Compound & Symmetry & Case & Method & Remark & ΔE relative to the B1 phase [meV per atom] \\
\hline
AlN & P-6m2 & - & PBEsol+D3 & - & 697.0 \\
AgCl & Pm-3m & - & revPBE & doubtful: it includes the strain energy of another functional's geometry & 149.6 \\
zinc-blende scandium nitride & - & - & DFT-PBEsol & - & 374.3 \\
germanium monosulfide (GeS) & F$\bar{4}$3m & - & RPBE & doubtful: it includes the strain energy of another functional's geometry & 207.1 \\
GeTe & P63mc & - & MACE-MPA-0 (machine-learned potential) & doubtful: it includes the strain energy of another functional's geometry & 122.5 \\
zinc-blende lithium chloride & - & - & DFT-PBE & - & -19.08 \\
wurtzite magnesium oxide & P6$_{3}$mc & - & DFT-r2SCAN & - & 116.7 \\
PbSe & I4/mmm & - & LDA (VWN) & doubtful: it includes the strain energy of another functional's geometry & 1.09 \\
WC-type niobium nitride & - & - & DFT-PBE & doubtful: it includes the strain energy of another functional's geometry & -174.8 \\
tantalum carbide (TaC) & F$\bar{4}$3m & - & DFT-PBE & doubtful: it includes the strain energy of another functional's geometry & 524.0 \\
zinc-blende PbTe & F-43m & - & PET-MAD-S 1.6 (machine-learned potential) & - & 264.7 \\
zinc-blende LiF & F-43m & - & SevenNet-0 (machine-learned potential) & - & 16.72 \\
rubidium fluoride (RbF) & F$\bar{4}$3m & - & DFT (LDA) & - & 162.6 \\
sodium chloride (NaCl) & P6$_{3}$/mmc & initial space group P$\bar{6}$2m & PET-OMat-S+D3(BJ) (machine-learned potential) & - & 62.75 \\
zinc-blende magnesium selenide & - & - & PET-OMAD-S+D3(BJ) (machine-learned potential) & - & 127.1 \\
WC-type VN & P-6m2 & - & WC & doubtful: it includes the strain energy of another functional's geometry & -201.1 \\
B2 potassium chloride & Pm$\bar{3}$m & - & DFT-PBEsol & doubtful: it includes the strain energy of another functional's geometry & 65.82 \\
SnTe & P63/mmc & started as wurtzite & DFT-PBEsol & - & 174.7 \\
YN & P63/mmc & - & WC & - & 133.9 \\
BaS & F-43m & - & PET-MAD-S 1.6+D3(BJ) (machine-learned potential) & - & 353.9 \\
CsCl-type calcium telluride & - & - & DFT (LDA) & - & 296.4 \\
germanium selenide (GeSe) & P6$_{3}$/mmc & - & SCAN & doubtful: it includes the strain energy of another functional's geometry & 81.38 \\
lutetium monosulfide (LuS) & F$\bar{4}$3m & - & WC & doubtful: it includes the strain energy of another functional's geometry & 461.4 \\
germanium antimonide (GeSb) & P6$_{3}$/mmc & - & DFT-r2SCAN & doubtful: it includes the strain energy of another functional's geometry & 42.97 \\
iron(II) oxide (FeO) & P4$_{2}$/mmc & - & CHGNet 0.3.0 (machine-learned potential) & not the ground state & 136.4 \\
wurtzite CdTe & P63mc & - & SCAN & doubtful: it includes the strain energy of another functional's geometry & -167.3 \\